[GGA-PBEsol] Ga₃RuY [#221], Pb-for-Ga substitution (14-fold site), substitution level 1/18: DOS near E_F (about ±0.4 eV) = 0.392 states/eV per atom
[MS2] LaHf2Ir2 [I4/mmm]: DOS near E_F (about ±0.4 eV) = 0.765 states/eV per atom
[GGA-PBEsol] ScAgGa [P-6m2], Pd substituting for Ag, 8.33% Pd: DOS near E_F (about ±0.4 eV) = 0.616 states/eV per atom
[r2SCAN meta-GGA] Pt₂B [#194], Br-for-B substitution, substitution level 1/8: DOS near E_F (about ±0.4 eV) = 0.392 states/eV per atom
[HSE12s] InNi₆V [#123], neutral N at an interstitial site, simulation box of 32 atoms: DOS near E_F (about ±0.4 eV) = 0.418 states/eV per atom
[HSE06 hybrid DFT] PdTe (palladium monotelluride) [#166]: DOS near E_F (about ±0.4 eV) = 0.417 states/eV per atom
[WC] Ca2Pd7GaP3 [I-4m2]: DOS near E_F (about ±0.4 eV) = 0.408 states/eV per atom
[LAK] AlNiRuTi [#216], neutral antisite Al on the Ru sublattice, simulation box of 32 atoms: DOS near E_F (about ±0.4 eV) = 0.650 states/eV per atom
[DFT-LDA] ZnAg₂CaF₈ [#12]: DOS near E_F (about ±0.4 eV) = 0.408 states/eV per atom
[r2SCAN-L] TaMoSSe3 [P3m1], neutral Ta vacancy (next to 3 S and 3 Se), 48-atom cell: DOS near E_F (about ±0.4 eV) = 0.291 states/eV per atom
[DFT-LDA] BiGaCdTe [#8]: DOS near E_F (about ±0.4 eV) = 0.058 states/eV per atom
[GGA-PBEsol] IrRu₅V₂ [#38], neutral antisite Ru on the vanadium sublattice (site 2 of 2), simulation box of 32 atoms: DOS near E_F (about ±0.4 eV) = 1.064 states/eV per atom
[r2SCAN+D3(BJ)-ATM] SnZn₅Ca₆ [#71], neutral vacancy on the Ca sublattice (next to 6 Ca, 2 Sn and 6 Zn), simulation box of 24 atoms: DOS near E_F (about ±0.4 eV) = 0.551 states/eV per atom
[r2SCAN meta-GGA] AlNiTi₂ [#139], neutral vacancy on the Ni sublattice, simulation box of 32 atoms: DOS near E_F (about ±0.4 eV) = 1.002 states/eV per atom
[HSE06 hybrid DFT] Y₈SiAs₄S₃ [#166]: DOS near E_F (about ±0.4 eV) = 0.199 states/eV per atom
[GGA-PBEsol] InCo₄Se₈ [#119], P-for-Se substitution (3-fold site), substitution level 1/16: DOS near E_F (about ±0.4 eV) = 0.558 states/eV per atom
[r2SCAN meta-GGA] antiperovskite ZnNi₃C, Si-for-C substitution, substitution level 1/8: DOS near E_F (about ±0.4 eV) = 0.509 states/eV per atom
[GGA-PBEsol] SnAlMg₄ [#123], Hg-for-Al substitution, substitution level 1/4: DOS near E_F (about ±0.4 eV) = 0.335 states/eV per atom
[vdW-DF2] Ba5Sr4Ca4 [P-1]: DOS near E_F (about ±0.4 eV) = 1.457 states/eV per atom
[HSE06+D3(BJ)] AsP3 [R3m], neutral As vacancy, 64-atom cell: DOS near E_F (about ±0.4 eV) = 0.140 states/eV per atom
[mBEEF] C14 Laves phase Mg₂Ba, La-for-Ba substitution, substitution level 1/12: DOS near E_F (about ±0.4 eV) = 0.777 states/eV per atom
[GGA-PBEsol] Re₆V₅Si [#65]: DOS near E_F (about ±0.4 eV) = 0.492 states/eV per atom
[rev-vdW-DF2] Pt5S3Se5Te2 [P3m1], Bi substituting for Se (site 5 of 5), 20% Bi: DOS near E_F (about ±0.4 eV) = 0.299 states/eV per atom
[HISS] In₃B₂P₂As₃ [#8], Si-for-As substitution (next to 1 B), substitution level 1/9: DOS near E_F (about ±0.4 eV) = 0.054 states/eV per atom
[r2SCAN+SOC] PdPtRuTa [#47], neutral antisite Ru on the Ta sublattice, simulation box of 32 atoms: DOS near E_F (about ±0.4 eV) = 0.780 states/eV per atom
[r2SCAN meta-GGA] Pt₃Cr₅ [#65], Fe-for-Pt substitution (next to 8 Cr and 4 Pt), substitution level 1/12 (remark: doubtful): DOS near E_F (about ±0.4 eV) = 0.595 states/eV per atom, spin polarisation in the vicinity of the Fermi level = 10.03 %, net spin magnetization integrated over the cell = 15.06 μB, maximum site-projected spin moment = 3.034 μB
[MS-PBEl] Zn₂Ni₃Ba [#191], neutral vacancy on the Zn sublattice, simulation box of 36 atoms: DOS near E_F (about ±0.4 eV) = 0.536 states/eV per atom
[LAK] Sn2GeSi9 [P3m1], neutral Sn vacancy (next to 3 Ge and 1 Si), 48-atom cell: DOS near E_F (about ±0.4 eV) = 0.155 states/eV per atom
[r2SCAN+D3(BJ)] Y2AgZn3Ga4 [P-4m2]: DOS near E_F (about ±0.4 eV) = 0.318 states/eV per atom
[revTPSS] LaPtGe2 [P21/m]: DOS near E_F (about ±0.4 eV) = 0.396 states/eV per atom
[PBEsol+D3(BJ)] GaMgCa₆ [#12], Zn-for-Ga substitution, substitution level 1/4: DOS near E_F (about ±0.4 eV) = 0.918 states/eV per atom
[optB88-vdW] Ba2Au3Sn4Bi [P-4m2], neutral Ba vacancy, 30-atom cell: DOS near E_F (about ±0.4 eV) = 0.411 states/eV per atom